Q: What does PBEsol+SOC give for a (100)-oriented surface of tetragonal NpRu₂Si₂ [I4/mmm] (4.1 Å thick film) (remark: doubtful: differences from other cells or methods may come from unequal k-meshes, smearings or other settings)?
A: The net spin moment is 0.6 Bohr magnetons per atom.

Task: estimate the r2SCAN+SOC result for monoclinic ZrTiSe₃Te [Pm].
Answer: near-Fermi-level density of states (DOS, window half-width ≈ 0.4 eV) 0.305 states/eV per atom